Computed values

transition-state theory on HSE06-D3(BJ)//r²SCAN+rVV10 gives the reaction N-H* + Hf(MeCp)2Me(OMe) → N-Hf(MeCp)2(OMe)* + CH4 (Hf(MeCp)2Me(OMe) = methoxo(methyl)bis(methylcyclopentadienyl)hafnium) on amorphous Si3N4 surface with 4.3 NH2 nm⁻² and 4.3 NH nm⁻² (1.16 nm² surface unit cell, gas-phase pressure of 10 Pa) (remark: r2SCAN+rVV10 missed its lab check on sticking probabilities; its edge-sharing tetrahedra may be unusually reactive; one patch of a glass that a learned potential made; the slab has a lower form; with estimated vibrations) a log10(k/s⁻¹) from the adsorbed state at 250 °C of 1.2.
transition-state theory on optB88-vdW//r²SCAN+rVV10 predicts that the reaction Ru(EtCp)2 → Ru(EtCp)* + EtCp* (Ru(EtCp)2 = bis(ethylcyclopentadienyl)ruthenium) at a full inhibitor layer of ethanol (bound by EtOH → C2H5O* + ½ H2; 6.7 per nm²) on bare W(110) surface (1.48 nm² surface unit cell, gas-phase pressure of 10 Pa) (remark: not checked against measurements; from a constrained structure, not a true saddle; the inhibitors move aside, over an unknown barrier; with estimated vibrations) has a log10(k/s⁻¹) from the adsorbed state at 250 °C of -60.2.
transition-state theory on rev-vdW-DF2//r²SCAN+rVV10 gives the reaction O-H* + MoCl5 → O-MoCl4* + HCl at a full inhibitor layer of aniline (bound by aniline + OH* → C6H6N* + H2O; 4.5 per nm²) on amorphous Al2O3 with 7.2 OH per nm² (1.11 nm² cell, gas at 10 Pa) (remark: not checked against measurements; from a constrained structure, not a true saddle; one patch of a glass that a learned potential made; the slab has a lower form; with estimated vibrations) a log10(k/s⁻¹) from the adsorbed state at 400 °C of -22.2.
transition-state theory on rev-vdW-DF2//r²SCAN+rVV10 predicts that the reaction O-H* + AlMe2(OiPr) → O-AlMe(OiPr)* + CH4 (AlMe2(OiPr) = isopropoxodimethylaluminium) at a full inhibitor layer of (dimethylamino)trimethylsilane (bound by SiMe3(NMe2) + H* → SiC3H9* + C2H7N; 2.8 per nm²) on amorphous SiO2 with 4.1 OH per 100 Å² of surface (1.45 nm² surface unit cell, gas-phase pressure of 10 Pa) (remark: not checked against measurements; one patch of a glass that a learned potential made; the slab has a lower form; with estimated vibrations) has a log10(k/s⁻¹) from the adsorbed state at 250 °C of 0.5.